Calculated properties

We ran PBEsol on CeCdCuO4 in I4mm (+1% uniaxial strain along [110]) and found that its calculated bandgap is 0.00 eV.